Calculated properties

Formula; System; Theory; Remark; Result
reaction Ir(C2H4)2(Cp)* → Ir(C2H4)2* + (Cp)* on Ir(111) precovered with 5.6 CO per nm²; slab cell with a surface area of 1.61 nm²; harmonic transition-state theory on RPBE//rev-vdW-DF2; "any barrier to entering the layer is left out; DFT didn't follow the whole path; may be too fast, as any rise to the separated fragments isn't counted"; log10(reaction probability per collision from the gas) at 300 °C, site blocking by the layer ignored -25.9
MoF6* → MoF5* + F* step on Si-terminated Mo3Si(110) at a N(CH3)2 precoverage of 3.0 nm⁻²; slab cell with a surface area of 1.35 nm²; harmonic transition-state theory on optB88-vdW//rev-vdW-DF2; "the same calculation in rev-vdW-DF2 missed its lab check on clean surfaces' barriers; the layer rearranges into a higher form than its reference, and a lower one may exist; any barrier to entering the layer is left out; may be too fast, as any rise to the separated fragments isn't counted"; log10(reaction probability per collision from the gas) at 300 °C, site blocking by the layer ignored 0.0
reaction PtF6* → PtF5* + F* on Si-terminated PtSi(011) (axes b < a < c) precovered with 5.1 F per nm²; slab cell with a surface area of 1.58 nm²; harmonic transition-state theory on RPBE//rev-vdW-DF2; "the barrier may be too high, as the path starts above the reactants' lowest state; the surface itself rearranges; the layer rearranges into a higher form than its reference, and a lower one may exist; a lower path, on which other bonds change too, may exist; any barrier to entering the layer is left out; may be too fast, as any rise to the separated fragments isn't counted; further bonds break past the saddle"; log10(reaction probability per collision from the gas) at 300 °C, site blocking by the layer ignored 0.0
dissociation step *RuCl2(CO)3 → *RuCl2(CO)2 + *CO on Zn/Ru(0001) with 15.7 Zn atoms per nm² already on the surface; slab cell with a surface area of 1.02 nm²; harmonic transition-state theory on rev-vdW-DF2; "this method missed its lab check on clean surfaces' barriers; may be too fast, as any rise to the separated fragments isn't counted"; common logarithm of the reaction probability per molecule striking the surface from the gas at 300 °C 0.0
reaction MoH2Cp2* → MoH2(Cp)* + (Cp)* on Mo(110) precovered with 11.4 NH per nm²; slab cell with a surface area of 1.75 nm²; harmonic transition-state theory on rev-vdW-DF2; "this method missed its lab check on clean surfaces' barriers; may be too fast, as any rise to the separated fragments isn't counted"; log10(reaction probability per collision from the gas) at 300 °C, site blocking by the layer ignored -13.7
N2H4* → NH2NH* + H* on Rh(111) with 2.5 Me-amd per nm²; 1.57 nm² cell, Me-amd: N,N'-dimethylacetamidinate; harmonic transition-state theory on rev-vdW-DF2; "this method missed its lab check on clean surfaces' barriers; any barrier to entering the layer is left out"; log10(reaction probability per collision from the gas) at 300 °C, site blocking by the layer ignored 0.0
Al(CH3)2Cl* ⟶ Al(CH3)Cl* + CH3* on Al/Ir-terminated IrAl(110) with a PF3 areal density of 2.9 per nm²; slab cell with a surface area of 1.02 nm²; harmonic transition-state theory on rev-vdW-DF2; "this method missed its lab check on clean surfaces' barriers; the saddle has no imaginary mode on a rigid slab; may be too fast, as any rise to the separated fragments isn't counted"; log10(reaction probability per collision from the gas) at 300 °C, site blocking by the layer ignored 0.0
dissociation of adsorbed SiH4 into adsorbed SiH3 and H on the I-covered, Si-terminated TaSi2(10-12) surface (6.5 I nm⁻²); slab cell with a surface area of 1.53 nm²; harmonic transition-state theory on rev-vdW-DF2; "this method missed its lab check on clean surfaces' barriers; the barrier may be far too high, as the path may not begin at the reactant's lowest pose; the surface itself rearranges; the layer rearranges into a higher form than its reference, and a lower one may exist; the search may have missed a lower arrangement of the layer; getting through the layer probably has a higher barrier"; log10(reaction probability per collision from the gas) at 300 °C, site blocking by the layer ignored -10.4
reaction Rh(CH2CHCH2)(CO)2* → Rh(CH2CHCH)(CO)2* + H* on Si-terminated MnP-type RhSi(011) (axes b < a < c) precovered with 20.2 Rh per nm²; slab cell with a surface area of 1.58 nm²; harmonic transition-state theory on optB88-vdW//rev-vdW-DF2; "the same calculation in rev-vdW-DF2 missed its lab check on clean surfaces' barriers; the barrier may be too high, as the path starts above the reactants' lowest state; may be too fast, as any rise to the separated fragments isn't counted"; common logarithm of the reaction probability per molecule striking the surface from the gas at 300 °C 0.0
reaction Ti(N(CH3)2)2Cl2* → Ti(CH3NCH2)(N(CH3)2)Cl2* + H* on Al-terminated Al3Ti(110) precovered with 7.1 CH3 per nm²; slab cell with a surface area of 1.4 nm²; harmonic transition-state theory on optB88-vdW//rev-vdW-DF2; "the same calculation in rev-vdW-DF2 missed its lab check on clean surfaces' barriers; the layer has a lower arrangement that the search missed; the program warned about an electronic state; the search may have missed a lower arrangement of the layer; the layer is metastable; may be too fast, as any rise to the separated fragments isn't counted"; log10(reaction probability per collision from the gas) at 300 °C, site blocking by the layer ignored -15.7
Si2H6* → SiH3SiH2* + H* on Ru/Si-terminated CsCl-type RuSi(110) with 7.2 Cl/nm² preadsorbed; slab cell with a surface area of 0.97 nm²; harmonic transition-state theory on r2SCAN+rVV10//rev-vdW-DF2; "the same calculation in rev-vdW-DF2 missed its lab check on clean surfaces' barriers; the surface itself rearranges; the layer rearranges into a higher form than its reference, and a lower one may exist; any barrier to entering the layer is left out"; log10(reaction probability per collision from the gas) at 300 °C, site blocking by the layer ignored 0.0
SiHCl3* → SiCl3* + H* on F-precovered, Si-terminated tetragonal WSi2(112) (14.5 F/nm²); slab cell with a surface area of 1.24 nm²; harmonic transition-state theory on rev-vdW-DF2; "this method missed its lab check on clean surfaces' barriers; the layer has a lower arrangement that the search missed; the surface itself rearranges; counts from the reactant's rearranged layer; may include a further rebuilding of the surface; the barrier may be too low, as DFT didn't follow the whole path; may be too fast, as any rise to the separated fragments isn't counted"; log10(reaction probability per collision from the gas) at 300 °C, site blocking by the layer ignored -14.8
the reaction TiBr4* → TiBr3* + Br* on Si-terminated C54-TiSi2(111) precovered with 3.7 N(CH3)2 per nm²; 1.36 nm² cell; harmonic transition-state theory on RPBE//rev-vdW-DF2; "the surface itself rearranges; the layer rearranges into a higher form than its reference, and a lower one may exist; the barrier may be far too high, as the top wasn't joined to the reactant; no saddle, as the path falls straight to the products; may be too fast, as any rise to the separated fragments isn't counted"; log10(reaction probability per collision from the gas) at 300 °C, site blocking by the layer ignored -29.4
the reaction AlH(CH3)2* → AlH(CH3)* + CH3* on Al/Ni-terminated NiAl(110) precovered with 3.7 (Cp) per nm²; 1.64 nm² cell; harmonic transition-state theory on RPBE//rev-vdW-DF2; "the barrier may be far too high, as the path may not begin at the reactant's lowest pose; any barrier to entering the layer is left out"; log10(reaction probability per collision from the gas) at 300 °C, site blocking by the layer ignored -14.4
Al(C2H5)2(Cp)(ads) → Al(C2H5)(Cp)(ads) + C2H5(ads) on RuAl(110) with Al/Ru termination; -; harmonic transition-state theory on rev-vdW-DF2; this method missed its lab check on barriers; common logarithm of the reaction probability per molecule striking the surface from the gas at 300 °C 0.0
the reaction SiH3N(CH3)2* → SiH2N(CH3)2* + H* on Co/Si-terminated CoSi(100) precovered with 1.9 (Cp) per nm²; 1.56 nm² cell; harmonic transition-state theory on RPBE//rev-vdW-DF2; may be too fast, as any rise to the separated fragments isn't counted; log10(reaction probability per collision from the gas) at 300 °C, site blocking by the layer ignored -2.2